DFT results

- monoclinic hafnium oxide in P2₁/c, tungsten–strontium defect pair (W_Hf–Sr_Hf), charge state 0: DFT-r2SCAN (remark: such values missed their lab check) initial-state shift in O 1s core-electron binding energy (ΔCEBE) from its perfect-crystal value, for a single atom 3.1 Å from the defect center 0.09 eV, initial-state shift in O 1s core-electron binding energy (ΔCEBE) from its perfect-crystal value, for a single atom 3.2 Å from the defect center -0.36 eV, initial-state shift in O 1s core-electron binding energy (ΔCEBE) from its perfect-crystal value, for a single atom 3.3 Å from the defect center 0.54 eV, initial-state shift in O 1s core-electron binding energy (ΔCEBE) from its perfect-crystal value, for a single atom 3.6 Å from the defect center -0.49 eV, initial-state shift in O 1s core-electron binding energy (ΔCEBE) from its perfect-crystal value, for a single atom 3.7 Å from the defect center 0.59 eV, initial-state shift in O 1s core-electron binding energy (ΔCEBE) from its perfect-crystal value, for a single atom 4.0 Å from the defect center -0.51 eV